DFT results

crystal & symmetry & case & functional & remark & formation energy [eV/atom] & lab value \\
\hline
BeCu$_{2}$S$_{4}$Zr & #121 & - & PBEsol & - & -0.86 & - \\
C$_{9}$H$_{4}$BrN$_{3}$S$_{2}$ & #14 & - & SevenNet-l3i5+D3(BJ) (machine-learned potential) & doubtful: it relaxed to a cell whose proportions differ from the given one's by over 8% & 0.08 & - \\
Ag$_{6}$CuNi$_{3}$Ru$_{6}$ & #42 & - & PBEsol & - & 0.40 & - \\
MnGe2SSe2 & Imm2 & - & SOGGA11 & - & -0.32 & - \\
As$_{2}$FeNaO$_{6}$ & #146 & - & PBEsol & not the ground state & -1.32 & - \\
NdTe3 & Cmcm & - & rev-vdW-DF2 & - & -1.02 & - \\
As$_{2}$Ga$_{3}$Sb & #71 & - & PBEsol & - & -0.02 & - \\
Rb3ClBr2 & P-3m1 & - & LDA & - & -2.20 & - \\
Cl$_{6}$CsV & #216 & - & r2SCAN & - & -1.51 & - \\
AlInS$_{4}$Sr & #125 & - & r2SCAN+D3(BJ)-ATM & - & -1.56 & - \\
Ge2Si & I4/mmm & started as I4/mmm & RPA@r2SCAN & - & 0.60 & - \\
CdNi$_{5}$ & #65 & - & rVV10 & - & 0.09 & - \\
monoclinic silver antimony disulfide & #15 & initialized in the C2 phase & PBEsol & - & -0.21 & AgSbS2 (phase not stated): formation enthalpy -103 kJ/mol (298 K, EMF) \\
SSe$_{5}$Te$_{4}$Ti$_{5}$ & #156 & - & PET-MAD-S 1.6 (machine-learned potential) & doubtful: it includes the strain energy of another functional's geometry & -1.13 & - \\
Mo2IrAg2Pt3 & Pmm2 & - & PBEsol & - & 0.02 & - \\
CuGaInO$_{4}$ & #160 & - & PBEsol & - & -1.38 & - \\
Mg2Zn6SeSTe6 & Cm & - & SevenNet-l3i5 (machine-learned potential) & - & -0.67 & - \\
Cr$_{3}$Ti$_{2}$ & #139 & - & SevenNet-0 (machine-learned potential) & - & -0.09 & - \\
CuNbNi & #28 & - & r2SCAN & - & -0.02 & - \\
Ge$_{5}$Hf$_{6}$Si & #5 & - & SevenNet-l3i5 (machine-learned potential) & - & -0.68 & - \\
CuOSc$_{3}$ & #127 & - & HSE06 & doubtful: it includes the strain energy of another functional's geometry & -1.34 & - \\
GaRhZr & #189 & - & vdW-DF-C09 & - & -0.84 & - \\
Au8Cd3 & C2/m & - & PET-OMat-S (machine-learned potential) & - & -0.14 & - \\
HfS$_{2}$Se$_{2}$W & #156 & - & r2SCAN+rVV10 & - & -1.07 & - \\